Simulation summary

TASK on r²SCAN geometries gives monoclinic β-Ga₂O₃ (C2/m) with 1.67% of the O atoms replaced by Cl (9.5×10²⁰ cm⁻³) (periodic array of neutral dopants, site beside 3 Ga (1 of them tetrahedral), at the undoped r2SCAN lattice, no spin-orbit coupling) (remark: the same calculation in HSE06 missed its lab check) a rise of the absorption edge (undoped host with as many electrons in rigid bands) of 0.982 eV, an optical effective mass (undoped host with as many electrons in rigid bands) of 0.438 m_e and a unscreened plasma energy (undoped host with as many electrons in rigid bands) of 1.73 eV.
r²SCAN+rVV10 predicts that thiophene adsorbed on bare W(110) (coverage 0.88 per nm², reacted: split into C4H4 (on W) and S (on W), 2 S-C bonds opened) (remark: this method missed its lab check; other products may be lower) has a reactive adsorption energy from the gas (negative if exothermic) of -5.90 eV.